DFT results

CHCHCCH(O)CH2CHCC adsorbed on Rh(100) by rev-vdW-DF2 => total net Bader charge summed over the adsorbate atoms -1.21 e, Δφ on adsorption at 1.16 nm² per adsorbate -0.87 eV, ω_max of the adsorbate (harmonic) 3004 cm-1
ZrO2 (P42/nmc), Fe on Zr's site by r2SCAN with HSE06 band edges (remark: a further charge may be stable; a charge may not be stable; this method missed its lab check) => lowest stable charge state -4 e
Ir(acac) adsorbed on Ir(100), acac: acetylacetonate by r2SCAN+rVV10//rev-vdW-DF2 (remark: the same calculation in rev-vdW-DF2 missed its lab check) => E_f (vs. Ir(s), CH4(g), H2O(g), H2(g)) 4.65 eV
theta-aluminium oxide, N_O-H_i, charge +1, spin 1/2, on the O site with 3 Al at a mean 1.79 Å, about C1 symmetry, nucleus: Al with 3 O at 1.72 to 1.85 Å and 1 N at 1.82 Å, 1.82 Å from the atom with the most spin by DD-PBE0 on HSE06 geometries (remark: this charge is never the stable one) => ²⁷Al CQ 13.4 MHz, net spin within the atom's Voronoi cell 0.005 electrons